First-principles data

scandium trialuminide (Al₃Sc) (Pm-3m, cubic), one C atom captured by the Al monovacancy, C neighbouring 3 Al and 2 Sc, vacancy creation included, C dissolved from diamond, Al removed to its elemental phase / r2SCAN (remark: not checked against measurements) / solution energy E_sol excluding zero-point energy: 2.36 eV
hydroxylated α-Al₂O₃(0001) with a bridging OH density of 15.3 nm⁻², band of the O-H stretch of hydrogen-bonded OH bonded to two Al (the highest in wavenumber of 3 such; one mode per cell) at the reacting site after the step O-H* + MoF6 → O-MoF5* + HF, in-plane cell area of 1.4 nm² / PBEsol (remark: such values missed their lab check in r2SCAN+rVV10; the product may have lower forms) / harmonic vibrational wavenumber ν̃: 3687 cm⁻¹
SiH₃Cl* → SiH₂Cl* + H* on F-precovered, Si-terminated tetragonal MoSi₂(112) (14.5 F/nm²), in-plane cell area 1.24 nm² / harmonic transition-state theory on r²SCAN+rVV10//rev-vdW-DF2 (remark: the same calculation in rev-vdW-DF2 missed its lab check on clean surfaces' barriers; the surface itself rearranges; the layer has a lower arrangement that the search missed; the layer rearranges into a higher form than its reference, and a lower one may exist; may include a further rebuilding of the surface) / log10 k_fwd (s⁻¹) at 200 °C: -2.7 / log10 k_fwd (s⁻¹) at 300 °C: -0.1 / log10 k_fwd (s⁻¹) at 400 °C: 1.7
interstitial molecular O₂ in amorphous indium zinc oxide (In:Zn = 1:2), next to a void, where at charge 0 it settles as molecular O₂ in the triplet state, both O atoms lacking bonds to metal cations / DD-PBE0 (remark: a learned potential made the glass; not checked against measurements, and a related check on crystals missed; one site in one model) / correlation energy U including structural relaxation: -0.18 eV
reaction Ti(CH3CH(CH3)O)N* → Ti(CH3CH(CH3)O)* + N* on N/Ti-terminated TiN(100) / harmonic transition-state theory on r²SCAN+rVV10//rev-vdW-DF2 (remark: the same calculation in rev-vdW-DF2 missed its lab check on barriers) / log10 k_fwd (s⁻¹) at 200 °C: -23.1 / log10 k_fwd (s⁻¹) at 300 °C: -16.7 / log10 k_fwd (s⁻¹) at 400 °C: -12.1 / log10 of the backward rate constant in site⁻¹ s⁻¹ at 300 °C and unit coverages: 9.8
reaction Ir(EtCp)(CO)2(g) + 1/2 O3(g) → Ir(s) + cyclo[C(CHCH3)CHCHCHCH](g) + 2 CO(g) + 1/2 O2(g) + 1/2 H2O(g) / r²SCAN+rVV10//rev-vdW-DF2 (remark: this method missed its lab check, putting depositions too far uphill) / E_elec(products) − E_elec(reactants): 0.48 eV / reaction Gibbs energy at 200 °C with all gaseous species at partial pressures of 1 bar: -1.51 eV / reaction Gibbs energy at 300 °C with all gaseous species at partial pressures of 1 bar: -1.89 eV / reaction Gibbs energy at 400 °C with all gaseous species at partial pressures of 1 bar: -2.26 eV
hafnium silicate (HfSiO₄) (I4₁/amd, tetragonal), oxygen-site vacancy complexed with hydrogen at an interstitial site (V_O–Hᵢ), charge -1, C1 symmetry, local vibrational mode: the highest of 2 / r2SCAN / ω_harm: 1529 cm⁻¹
Al(N(CH₃)₂)Cl* on Al-terminated Al₃Ti(110) / rev-vdW-DF2 / d_min(Al–Ti), adsorbate Al to surface Ti: 2.63 Å / shortest bond between an Al atom of the adsorbate and an Al atom of the surface: 2.78 Å / d_min(N–Al), adsorbate N to surface Al: 2.03 Å / adsorbate Al–N bond length: 1.97 Å / adsorbate C–N bond length: 1.48 Å / adsorbate Al–Cl bond length: 2.17 Å
polar orthorhombic (Pca21) Hf0.5Zr0.5O2 with Sb on 18.8% of the cation sites and compensating vacancies on 4.69% of the O sites, stress-free, one quasi-random Hf13Zr13Sb6O61 cell, uniform polarization reversal with oxygen crossing the cation planes, through Pbcm / LDA (remark: the same calculation in r2SCAN+rVV10 missed its lab check; real films switch at far lower fields) / intrinsic coercive field for forward switching, from the steepest slope of the energy path: 15.9 MV/cm / theoretical intrinsic coercivity from the steepest slope of the polarization-reversal path, backward: 12.7 MV/cm
thermal ALD of Ru on Ru(0001) using Ru(acac)2(CO)₂ and O₂, doses: 10 Pa for 2 s then 100 Pa for 10 s, with 5 s purges, acac: acetylacetonate / a mean-field microkinetic model on rev-vdW-DF2 (worse than guessing on published processes) (remark: this model missed its lab check; the model has no sink for the precursor's carbon, so any that stays limits growth; no sign that the precursor is stable; rests on which adsorbates are assumed to crowd each other; the precursor may go on decomposing, so the real window may end far lower; the film may be impure) / highest temperature of the ALD window, scanned from 50 to 400 °C: 400 °C
rock salt GaN with Ge on 12.5% of the cation sites and compensating vacancies on 4.17% of the cation sites, stress-free, one quasi-random Ga40Ge6N48 cell / HSE06 on r²SCAN+rVV10 geometries (remark: this method missed its lab check) / calculated E_g (counting any defect levels): 2.06 eV
gas-phase reaction HfCl4 + Si(CH3)(OSiH3)3 → Hf(CH3)Cl3 + SiCl(OSiH3)3, second reactant: a molecular model of a methyl; surface modeled: a low-k organosilicate / r²SCAN-D4//ωB97X-D3(BJ) (remark: not checked against measurements; another of the model's groups binds in the highest saddle, which may lie too low) / enthalpy of the singlet transition state relative to the separated reactants at 298 K: 132.2 kJ mol⁻¹